the gas-phase oxidative addition Ir(MeCp) + HBr → IrH(MeCp)Br; PW6B95-D3(BJ)//ωB97X-D3(BJ) (remark: the same calculation in ωB97M-V missed its lab check on transition metals' reaction enthalpies; strong spin-orbit coupling is left out); heat of reaction ΔH at 298 K -366.8 kJ mol⁻¹
the third transition state in the aqueous cleavage of the Si-N bond of SiF3-NHSi(CH3)3 (a cluster model of SiCN) by OH⁻, 3 further explicit waters, etchant at 1 mol/L, associative path; at this point: H transfer; ωB97M-V/SMD//B3LYP-D4; bond order (Wiberg) of the Si–N linkage to the departing fragment 0.43; IAO-derived charge of the silicon center 1.96 e; IAO atomic charge on the departing N atom -0.94 e
bare tetragonal SrTiO3(001), SrO-ended, ordered monolayer of the sulfonic acid C12H26O3S (R-SO3H → RSO3* + H*, R = dodecyl, H* on a surface anion), 4.95 molecules per square nanometre, with 3 in the computational cell; optB88-vdW on rev-vdW-DF2 geometries (remark: this kind of calculation missed its lab check; such changes were mostly too negative); ΔΦ (vacuum level shift, no band bending) 2.02 eV
reaction Co(acac)* + H* → Co* + Hacac* on Co/Si-terminated CoSi2(110), Hacac: acetylacetone (enol), acac: acetylacetonate; rev-vdW-DF2 (remark: this method missed its lab check; the saddle is only one stage's, and another may be higher; DFT didn't follow the whole path); reaction barrier referenced to the separately adsorbed reactants 1.38 eV
Pb-doped InAs (F-43m, 2.8×10²⁰ cm⁻³, 1.56% of In sites substituted), periodic impurity array (q = 0), undoped r2SCAN+rVV10 latt. params., w/o SOC; TASK on r2SCAN geometries (remark: the same calculation in HSE06 missed its lab check; dopant states pin the Fermi level, so the carrier count is an estimate); calculated doping-induced band gap change between the host-like band edges -0.153 eV
(-111)-oriented monoclinic HfO2 after surface hydroxylation (2.3 × 10¹⁴ terminal and 2.3 × 10¹⁴ bridging OH groups/cm²), C atom (bonded to H, O and 2 C; one of 4 alike) of intact adsorbed Hf(OiPr)4, surface concentration Γ = 0.57 nm⁻²; PBEsol ΔSCF on r2SCAN+rVV10 geometries (remark: its lab check passed, but had no case like this); BE(C 1s) relative to E_vac of the surface prior to adsorption (single-line experimental calibration) 291.46 eV
uncovered Al(111) surface, reaction BCl3 → BCl2* + Cl* (dissociative adsorption), 1.10 nm² slab cell; rev-vdW-DF2//r2SCAN+rVV10 (remark: not checked against measurements); adsorption energy of the reactant before it reacts (negative values mean binding) -0.61 eV; E_rxn (product vs. separated reactants) -0.66 eV; reaction energy for the lowest-energy site found, from separated reactants to product -0.89 eV
amorphous 1:3:2 indium-gallium-zinc oxide, Zn atom (bonded to 5 O at 1.97 to 2.27 Å), defect-free quenched configuration #6; r2SCAN with semicore states (remark: such values missed their lab check; a learned potential made the glass); ⁶⁷Zn C_Q 23.7 MHz
N-doped ZnSe (F-43m, 6.9×10²⁰ cm⁻³, 3.12% of Se sites substituted), periodic dopants in the neutral charge state, lattice vectors of the r2SCAN-relaxed undoped host, spin-orbit effects omitted; TASK on r2SCAN geometries (remark: not checked against measurements); E_V − E_F 0.134 eV; Fermi level position below the conduction band minimum 2.759 eV
NbAl3 (niobium trialuminide) (I4/mmm), D0₂₂, (110)[1-10] shear, other stress components relaxed; DFT (PBEsol) (remark: the same calculation in r2SCAN missed its lab check; in r2SCAN an instability sets in before the peak); τ_ideal (true shear stress, first peak) 11.5 GPa
clean β-Si3N4(0001) surface, etch step ClF3(g) → ClF (on 1 Si) + 2 F (each on 1 Si) (ClF3 breaking its Cl-F bond), periodic slab with a lateral area of 1.50 nm²; r2SCAN+rVV10 (remark: the surface is metastable, as it has a lower form); position of the slab's highest filled level prior to reaction, with the vacuum level set to zero -6.21 eV; energy of the lowest unoccupied state of the initial slab, referenced to vacuum -3.34 eV; Δμ_⊥ per cell (initial surface → adsorbed products, outward positive) -0.48 e Å
amorphous 2:1:2 indium-gallium-zinc oxide, Zn atom (bonded to 4 O; 2.88 Å from the defect) at an O vacancy (charge 0; the missing O was bonded to 2 In and 2 Ga; nearest metals In at 1.9 Å, Ga at 2.1 Å, Ga at 2.2 Å, In at 2.4 Å and Zn at 2.9 Å); r2SCAN meta-GGA (remark: not checked against measurements; a learned potential made the glass; it may ionize in a larger cell; with the core hole its sign may differ); ΔE_B(Zn 1s, initial state) with respect to the pristine-film Zn average 0.45 eV; initial-state Zn 1s core-level shift (CLS) from the same atom's binding energy in the pristine structure 0.09 eV
GeSe2 with an amorphous structure, reaction Ge-Se + HBr → Ge-Br + H-Se of one molecule with one Ge-Se bond, one bond chosen for product stability, 2.44 Å long, coordination 2 Se at the attacked Ge and 2 Ge at the leaving Se, angle at that Se 94°; r2SCAN+rVV10 (remark: a learned potential made the glass; leaves out any barrier to the bond's final parting); transition-state ΔZPE with respect to the free molecule and the bare glass -0.02 eV
2H-WS2 (P63/mmc), C on S's site next to C on S's site, 2H polytype, at the measured lattice, charge -1, D3h symmetry, local vibrational mode: the highest of 5, shared by the defect's C and C, 2-fold degenerate; r2SCAN meta-GGA; harmonic vibrational wavenumber 724 cm^-1; harmonic frequency from the reduced set of displacements used to compare functionals 726 cm^-1; harmonic wavenumber for ¹²C → ¹³C isotopic substitution at both C sites of the defect 697 cm^-1
Ga2O3 with an amorphous structure, reaction Ga-O + H2 → Ga-H + H-O of one molecule with one Ga-O bond, lowest identified by screening such bonds; rev-vdW-DF2 on r2SCAN+rVV10 geometries (remark: the same calculation in r2SCAN+rVV10 missed its lab check on reaction energies; a learned potential made the glass; the search is unsure in glasses with a metal; reducing the cations instead may be far more favourable; the attacked bond doesn't fully break); reaction energy relative to the gas-phase molecule and the pristine glass (negative = exothermic) -0.52 eV
silicon (100) (clean p(2×2) asymmetric-dimer starting surface, HCl uptake 6.8 nm⁻²), recoil ejection of H from the surface, single recoil event of 3.861 eV, H knocked outward at 0° to the surface normal, starting 1.87 Å below the highest atom, 1 H-Si bond to the substrate, 1.18 nm² supercell at 0 K; r2SCAN molecular dynamics; potential energy gain after 50.95 fs 3.47 eV